With r2SCAN+rVV10, we obtain for wurtzite-structure AlN containing 12.5 at.% magnesium and 12.5 at.% zirconium relative to total cations (fully relaxed Al₃₆Mg₆Zr₆N₄₈ supercell, one special quasi-random structure) (remark: not checked against measurements) a lattice constant a of 3.215 Å and a unit-cell edge c of 5.002 Å.

With r2SCAN-D4/SMD//B3LYP-D4, we obtain for Si–O bond cleavage by aqueous OH⁻ in the low-k organosilicate cluster model Si(CH₃)(OH)₂-OSiH₃ (3 added explicit waters, c(etchant) = 1 mol/L, along the associative path) (remark: this method missed its lab check) a ΔGRC relative to isolated reactants (T = 25 °C) of -17.3 kJ mol⁻¹, a first transition-state free energy referenced to the reactants at infinite separation (silicon–oxygen bond formation, 25 °C) of 45.8 kJ mol⁻¹, a Gibbs free energy of the intermediate (adduct) relative to the separated reactants at 25 °C of 27.2 kJ mol⁻¹, a Gibbs free energy of TS2 (Si–O bond cleavage) relative to the separated reactants at 25 °C of 37.3 kJ mol⁻¹ and a product-complex free energy at 25 °C, referenced to the free reactants of -22.2 kJ mol⁻¹.

With r2SCAN+rVV10, we obtain for a loss peak (mostly the O-H stretch of hydrogen-bonded OH bonded to Si) in the infrared difference spectrum (after less before, reacting groups only, field normal to the surface, 20 cm-1 line width) of the step O-H* + O-HfCl3* → (O)2HfCl2* + HCl (earlier: HfCl4 binds at O-H and loses Cl as HCl) on amorphous SiO₂ surface carrying 4.1 × 10¹⁴ OH/cm² (slab model with a cell area of 1.5 nm²) (remark: such values missed their lab check in r2SCAN+rVV10; one small patch, and a learned potential made the glass; the product may have lower forms) a vibrational frequency in the harmonic approximation of 3529 cm⁻¹.

Calculations on the etch step CHF3(g) → CF2 (near the surface, with no covalent bond to it) + F (on 1 Hf) + H (on 1 O) (CHF3 breaking its C-F bond) on bare a-HfO₂ (in-plane supercell area: 1.19 nm2) with transition-state theory on RPBE//r2SCAN+rVV10 (remark: not checked against measurements; one patch of a glass that a learned potential made) yield a log10 of the reaction rate per free site (s⁻¹) from the gas at 1 Torr and 250 °C of -1.4, a log10 of the reaction rate per free site (s⁻¹) from the gas at 1 Torr and 600 °C of 0.2, a log10 of the rate constant (s⁻¹) from the adsorbed state at 25 °C of 5.3 and a log10 of the rate constant (s⁻¹) from the adsorbed state at 250 °C of 8.5.